Simulation summary

[PBEsol on HSE06 geometries] β-Si₃N₄ in P6₃/m, no. 176, N-on-Si antisite defect (N_Si), charge +2, spin 1/2, about Cs symmetry, nucleus: Si with 4 N at 1.73 to 1.75 Å, 3.35 Å from the atom with the most spin, mean of 2 alike (remark: the isotropic part lacks core polarization): ²⁹Si isotropic hyperfine coupling constant = 3.18 MHz, axial component b of the ²⁹Si hyperfine tensor (A∥ = a + 2b) = -0.55 MHz
[PBE0-D3(BJ)//ωB97X-D3(BJ)] the gas-phase reaction HfCpCl3 + B(OH)(OSiH3)2 → Hf(OB(OSiH3)2)CpCl2 + HCl, second reactant: a molecular model of boron's hydroxyl; surface modeled: silica (remark: not checked against measurements): 298 K activation enthalpy for the singlet channel measured from the separated-reactant asymptote = 19.6 kJ/mol
[DFT-r2SCAN] a-InGaZnO₄, O atom (bonded to 2 In, 1 Ga and 1 Zn; 2.78 Å from the defect) at interstitial H (charge -1; as a hydroxyl; nearest metals Ga at 2.4 Å, Zn at 2.7 Å, In at 2.7 Å, Ga at 2.9 Å and Ga at 3.0 Å) (remark: such values missed their lab check; a learned potential made the glass; metals trap two of the electrons, and in HSE06 such forms are almost never as stable as charge +1; includes a lasting rearrangement of the glass): oxygen-17 quadrupolar coupling C_Q = -1.77 MHz, EFG tensor asymmetry = 0.51
[r2SCAN+rVV10] pseudomorphic Al on Ag(111), 2 monolayers: WF = 4.13 eV, d_min(first layer–Ag_sub) = 2.75 Å, first-layer Bader charge per atom = 0.40 e, top-layer spin magnetic moment per atom (Hirshfeld, absolute value) = 0.00 μ_B
[r2SCAN+rVV10] borosilicate glass with four B to 15 Si (modelled as Si30B8O72), reaction B-O + H2O → B-OH + H-O of one molecule with one B-O bond, at the bond with the lowest transition state found (remark: barely checked against measurements; the glass is a bond-switching model; probably about 0.2 eV too low, to judge by coupled cluster on molecules): transition-state energy above the molecule's lowest state beside the bond = 0.83 eV
[r2SCAN on r2SCAN+rVV10 geometries] a-SiCN:H (21 at.% H, Si₄₆N₃₂C₂₆H₂₈), reaction Si-H + NH3 → Si-NH2 + H2 of one molecule with one Si-H bond, for a single site chosen for its low-energy transition state, bond length 1.49 Å, the Si under attack bound to 1 H and 3 N and the departing H to 1 Si (remark: the same calculation in r2SCAN+rVV10 missed its lab check on reaction energies; the glass is a bond-switching model; this glass's gap and easiest reactions may be those of defects): reaction energy (relative to the gas-phase molecule and pristine glass, by-product in the gas phase, negative if exothermic) = -0.71 eV
[DFT (LDA)] t-phase HfO₂ (space group P42/nmc) with 12.5 cation% Y and 12.5 cation% Nb, zero external stress, random alloy modelled by one Hf₂₄Y₄Nb₄O₆₄ SQS (remark: the same calculation in r2SCAN+rVV10 missed its lab check): relative energy with respect to the ferroelectric Pca2_1 phase = 6.7 meV per formula unit
[r2SCAN+rVV10//rev-vdW-DF2] the reaction CH2C* → CHC* + H* on Al-terminated θ-CuAl2(001) (remark: the same calculation in rev-vdW-DF2 missed its lab check): intrinsic activation energy of the surface step, from the adsorbed reactant = 1.61 eV